{"compound": "monoclinic C7H4Br2O", "space_group": "P21", "method": "LDA", "calculated bandgap [eV]": 2.40}
{"compound": "tetragonal AlCs2H4F", "space_group": "P4/mmm", "method": "RS-DDH", "calculated bandgap [eV]": 4.10}
{"compound": "rhombohedral Sb2Se2Te", "space_group": "R-3m", "system": "+2% uniaxial strain along [0001], other dimensions held", "method": "HSE06+D3", "calculated bandgap [eV]": 0.95}
{"compound": "monoclinic Ti3PbO7", "space_group": "P21/m", "system": "-3% uniaxial strain along [100]", "method": "HSE06", "calculated bandgap [eV]": 3.28}
{"compound": "monoclinic Ti2KCsO12I2", "space_group": "C2", "system": "+0.8% biaxial strain in the (001) plane", "method": "mBEEF", "calculated bandgap [eV]": 2.58}
{"compound": "stannite ZnCu2SiTe4", "system": "+2.4% biaxial strain in the (001) plane, other dimensions held", "method": "GLLB-SC", "calculated bandgap [eV]": 0.75, "lab value": "unstrained ZnCu2SiTe4 (tetragonal, I-42m): band gap = 1.47 eV"}
{"compound": "Cu", "space_group": "Fm-3m", "method": "optB88-vdW", "calculated bandgap [eV]": 0.00, "lab value": "band gap = 0 eV (a metal, no gap)"}
{"compound": "monoclinic Ta2O5", "space_group": "C2/m", "system": "-1.2% uniaxial strain along [100]", "method": "r2SCAN", "calculated bandgap [eV]": 3.59, "lab value": "Ta2O5 (phase not stated): band gap = 4.0 eV (n-type)"}